Simulation summary

Crystal; Symmetry; Theory; Bandwidth of hyperbolic dispersion [eV]; Average interband ε₂ between 800 and 2500 nm
Nb4AuC2S; P-6m2; r²SCAN; 0.00; 55
LaMg8Cu4; I4/mmm; r²SCAN; 0.00; 52
PtAlSe4; P2/m; r2SCAN+rVV10; 0.70; 7.0
Fe3Ni; I4/mmm; r²SCAN; 0.00; 25
Sr3Pt2Ga4; C2/m; r²SCAN; 0.00; 28
MgHf2C; R-3m; r²SCAN; 0.00; 28
Y2Ni4InSn3; P-4m2; r²SCAN; 0.00; 23
La3Pd7Cu2; R-3m; r²SCAN; 0.00; 40
In15Bi; P-6m2; r²SCAN; 0.00; 83
La2Pt3Ga5; Ibam; r²SCAN; 0.00; 42
Ti6MnTe2; P-62m; r²SCAN; 0.00; 41
Sc2Co3Cu; R-3m; r²SCAN; 0.00; 40
SrRh3; R-3m; r²SCAN; 0.00; 60
Y2RuPt3Al4; P-4m2; r²SCAN; 0.00; 34
Nb12PtIn3; Pmmm; r²SCAN; 0.00; 57
Ca3Pd2Ag3; P-62m; r²SCAN; 0.00; 19